According to LDA, a neutral B interstitial in MoV3Se8 (space group Pm) (24-atom cell) has a DOS near E_F (about ±0.4 eV) of 0.532 states/eV per atom, a net spin magnetisation per cell of 0.002 μ_B and a largest atomic spin magnetic moment of 0.004 μ_B.
At the WC level, tetragonal BiO2Sc2(101) (space group I4/mmm) (7.0 Å film) (remark: doubtful: the k-mesh, or the interpolation on it, may be too coarse) shows an electron work function of 2.79 eV.
According to LDA, Ba2SnPbOs2O12 (space group C2) (remark: doubtful: it includes the strain energy of another functional's geometry) has a mixing energy relative to BaPbOsO6 and BaSnOsO6 in the P312 structure of 4.575 meV/atom.
According to PBEsol, hexagonal CCrMo2N2(11-20) (space group P-6m2) (5.6 Å film) has a surface energy γ of 2.92 J/m^2.
At the PBEsol level, In2S (space group R-3m) shows an a of 3.837 Å and a unit-cell parameter c of 34.09 Å.
According to LAK, the neutral Sr self-interstitial (Sr(i)) in tetragonal CrF4Sr (space group I4/mcm) (24-atom cell, from the pure elements) (remark: doubtful: it includes the strain energy of another functional's geometry) has a formation enthalpy of 1.76 eV.
At the r2SCAN-L level, GaB4As5 (space group Imm2) (remark: doubtful: it includes the strain energy of another functional's geometry) shows an E_form of -0.04 eV atom⁻¹.
According to Stillinger-Weber (force field), monoclinic ordered Hg0.5Zn0.5S (space group Cm) has a lowest zone-centre optic mode frequency (negative when imaginary) of 57.68 1/cm.
According to r2SCAN, B19 MoRh has an a of 4.402 Å, a unit-cell parameter b of 2.734 Å, a unit-cell parameter c of 4.812 Å, a density of 11.40 g/cm³, an avg. NN distance r_NN of 2.696 Å and a shortest interatomic distance d_min of 2.696 Å.
According to PET-OMat-S+D3(BJ) (machine-learned potential), a sheet of ZrBrCl (space group P21/m) (2 layers) has an energy of cleavage of 0.34 J/m^2.
According to r2SCAN, the (010) surface of CsNa2H3 (space group Immm) (9.5 Å film) has an ionisation energy of 4.17 eV.
At the r2SCAN level, tetragonal Ir8V(100) (space group I4/mmm) (8.1 Å film) shows an avg. NN distance r_NN of 2.591 Å, a film thickness measured between the outermost atomic centers of 6.593 Å and a shortest interatomic distance d_min of 2.546 Å.
At the optB88-vdW level, Pd substituting for Ti in TiAl2 (space group I41/amd) (1 in 8) shows a DOS near E_F (about ±0.4 eV) of 0.468 states/eV per atom.
According to r2SCAN+rVV10, orthorhombic Al3Cu2HfNiSc2(010) (space group Amm2) (6.0 Å film) has a DOS near E_F (about ±0.2 eV) of 0.920 states/eV per atom.
According to HSE06, a neutral Se vacancy defect (Vac(Se)) (site 2 of 3) in triclinic ordered Cd0.8Hg0.2S0.4Se0.6 (space group P1) (30-atom cell, from the pure elements) has a formation enthalpy of 2.33 eV.
At the PET-OMat-S (machine-learned potential) level, rhombohedral Al2Fe5 (space group R-3m) shows a C44 of 61.88 GPa, a Poisson's ratio ν_H in the Hill approximation of 0.289, a longitudinal wave speed c_L in a polycrystal of 5.916 km/s, a polycrystalline shear wave velocity of 3.220 km/s and a Debye temperature derived from elastic moduli of 467.9 K.
According to r2SCAN, a (11-20) film of CoCu2Al (about 8 Å thick, with In for the outermost Al) has a calculated band gap of 0.00 eV.
At the MACE-MPA-0 (machine-learned potential) level, orthorhombic AsSSb3Sc5 (space group Imm2) shows a G_VRH of 41.91 GPa, a VRH-averaged elastic modulus E of 104.3 GPa, a highest Γ-point phonon frequency of the simulation cell of 235.9 1/cm, a mixing energy relative to Sc5As4S and Sc5Sb4S in the Immm structure of 25.45 meV/atom, a Poisson's ratio ν_H in the Hill approximation of 0.244 and a longitudinal wave speed c_L in a polycrystal of 4.974 km/s.
According to r2SCAN+SOC, a neutral Ca vacancy defect (Vac(Ca)) (site 1 of 3) in tetragonal ordered Sr0.25Ca0.75Au (space group P4/mmm) (32-atom cell) has a DOS near E_F (about ±0.4 eV) of 0.564 states/eV per atom.
According to TASK, triclinic AlAsGa2Sb2 (space group P1) has a photon energy at which the absorption coefficient reaches 10 μm⁻¹ of 2.233 eV, a reflectance R at λ = 589 nm of 33.39 %, a n at 589 nm of 3.704, a k (589 nm) of 0.337, a n at 193 nm of 1.295 and a k (193 nm) of 2.697.
At the PET-MAD-S 1.6 (machine-learned potential) level, Hf3Ta3NbC7 (space group I4mm) shows a C44 of 117.9 GPa and a Poisson's ratio ν_H in the Hill approximation of 0.229.
According to PET-OMat-S (machine-learned potential), tetragonal CuGaNSr (space group P4/nmm) has a C44 of 23.89 GPa, a Poisson's ratio ν_H in the Hill approximation of 0.331, a longitudinal wave speed c_L in a polycrystal of 4.542 km/s, a polycrystalline shear wave velocity of 2.284 km/s and a Debye temperature derived from elastic moduli of 292.9 K.
According to PET-OMat-S (machine-learned potential), cubic CuMgScZn (space group F-43m) has a lowest zone-centre optic mode frequency (negative when imaginary) of 103.7 1/cm.
According to HSE06, tetragonal Si2WZr2 (space group P4/mbm) has a DOS near E_F (about ±0.2 eV) of 0.246 states/eV per atom.
According to HSE06, hexagonal Cr3NbTa3 (space group P-6m2) has a calculated band gap of 0.00 eV.
At the PET-OMAD-S+D3(BJ) (machine-learned potential) level, Mg4AlGa3Te4Se6 (space group Cm) shows a bulk modulus B_0 of 45 GPa.
At the AM05 level, a neutral Se vacancy defect (Vac(Se)) in tetragonal Cd6SSe2Te3 (space group P-4m2) (24-atom cell, from the pure elements) (remark: doubtful: it includes the strain energy of another functional's geometry) shows a formation enthalpy of 2.43 eV.
According to PET-OMAD-S (machine-learned potential), orthorhombic Pd2Si2Zr(010) (space group Cmc21) (5.6 Å film) has a surface energy γ of 1.92 J/m^2.
According to HISS+SOC, a sheet of In2PbF4 (space group I4/mmm) (4 layers) has a calculated band gap of 1.37 eV.
According to PET-MAD-S 1.6 (machine-learned potential), tetragonal Al5NbRh4 (space group P4/mmm) has an E_form of -0.99 eV atom⁻¹.
According to r2SCAN+SOC, a neutral Au-on-Cu antisite (Au(Cu)) in tetragonal AuCuIn4 (space group P4/mmm) (24-atom cell) has a DOS near E_F (about ±0.4 eV) of 0.289 states/eV per atom.
At the PBEsol level, the (110) surface of Zr5Zn4Ga (space group P4/mmm) (6.5 Å film) shows a surface energy γ of 1.73 J/m^2.